* CsVCl6 (#216): B3PW91 calculated smallest direct gap 2.417 eV
* Sn7Ge5 (#8): r²SCAN+rVV10 calculated band gap 0.00 eV
* RaSiCl6 (R-3): DFT-HSE06 mean electron effective mass 0.53 m_e
* Na2ThSb2 (#164), +0.75% shear strain between [1-100] and [11-20]: HISS hole mass (harmonic mean over directions) 0.309 m_e